Calculated properties

With r2SCAN+rVV10, we obtain for tetragonal CdSnAs2 (cadmium tin arsenide) (P-4m2) a net moment of 0.00 μB per atom.

With r2SCAN, we obtain for orthorhombic Er2CuS (erbium copper sulfide) (Cmcm) (remark: 4f moments left out) a net moment of 0.00 μB per atom.

Calculations on rhombohedral TaW2C2 (tantalum tungsten carbide) (R-3m) with r2SCAN yield a net moment of 0.00 μB per atom.

With r2SCAN, we obtain for rhombohedral Ge2 Mn1 Se4 (R-3m) a net moment of 0.00 μB per atom.

Calculations on cubic YB6 (yttrium hexaboride) (Pm-3m) with r2SCAN yield a net moment of 0.00 μB per atom.

Calculations on cubic Y4PtAl intermetallic (F-43m) with r2SCAN yield a net moment of 0.00 μB per atom.

With r2SCAN+rVV10, we obtain for monoclinic Pr3Mg7In4 intermetallic (C2/m) (remark: 4f moments left out) a net moment of 0.00 μB per atom.

Calculations on Sc4ZrN4 (I4/m) with PBEsol yield a net moment of 0.00 μB per atom.

Calculations on tetragonal Ba4Bi2O (barium bismuth oxide) (I4mm) with r2SCAN+rVV10 yield a net moment of 0.00 μB per atom.

Calculations on orthorhombic HfZr2Bi3 intermetallic (Cmcm) with r2SCAN yield a net moment of 0.00 μB per atom.

With r2SCANh, we obtain for ZrSb12O20 (I23) a net moment of 0.00 μB per atom.

With r2SCAN, we obtain for orthorhombic CuS2 (copper disulfide) (Pnnm) a net moment of 0.00 μB per atom.

Calculations on Fe8Co2Ga (C2/m) with r2SCAN yield a net moment of 2.21 μB per atom.

Calculations on tetragonal CuAg8 intermetallic (I4/mmm) with r2SCAN yield a net moment of 0.00 μB per atom.

Calculations on CuPtF6 (P-1) with r2SCAN (remark: the magnetic order is undecided) yield a net moment of 0.12 μB per atom.

With r2SCAN+rVV10, we obtain for Ga2SiS (P-4m2) a net moment of 0.00 μB per atom.

With HSE06, we obtain for tetragonal PbPr2Se4 (lead praseodymium selenide) (I-42d) (remark: 4f moments left out) a net moment of 0.00 μB per atom.

With r2SCAN+rVV10, we obtain for tetragonal TlAg4Se3 (thallium silver selenide) (P4/mmm) a net moment of 0.00 μB per atom.

Calculations on hexagonal Zr3Al3C5 (zirconium aluminum carbide) (P6_3/mmc) with PBEsol yield a net moment of 0.00 μB per atom.

Calculations on Cu2ZnGeSeS3 (Cm) with r2SCAN yield a net moment of 0.00 μB per atom.

Calculations on monoclinic In1 S6 Sb3 (P2_1/m) with r2SCAN+rVV10 yield a net moment of 0.00 μB per atom.

With r2SCAN, we obtain for cubic HfRu3B (hafnium ruthenium boride) (Pm-3m) a net moment of 0.00 μB per atom.

With r2SCAN+rVV10, we obtain for monoclinic Ag1 Cl4 Sb1 (P2/c) a net moment of 0.00 μB per atom.

With r2SCAN, we obtain for Pd4Ge (P-1) a net moment of 0.00 μB per atom.

With r2SCAN, we obtain for tetragonal Ga2SnTe (gallium tin telluride) (I-42d) a net moment of 0.00 μB per atom.

With r2SCAN, we obtain for orthorhombic Ge1 Mn5 Si2 (Amm2) a net moment of 1.79 μB per atom.

With r2SCAN, we obtain for hexagonal Ta4AlC3 (tantalum aluminum carbide) (P6_3/mmc) a net moment of 0.00 μB per atom.

With r2SCAN+U, we obtain for MgMnF5 (P-1) a net moment of 0.00 μB per atom.

With r2SCAN, we obtain for orthorhombic HoPtAl intermetallic (Pnma) (remark: 4f moments left out) a net moment of 0.00 μB per atom.

With r2SCAN, we obtain for Ba4Ag3In (Pmm2) a net moment of 0.00 μB per atom.

With r2SCAN, we obtain for B2 TiPt a net moment of 0.00 μB per atom.

With r2SCAN, we obtain for orthorhombic Gd3AlO6 (gadolinium aluminum oxide) (Cmc2_1) (remark: the magnetic order is undecided) a net moment of 0.70 μB per atom.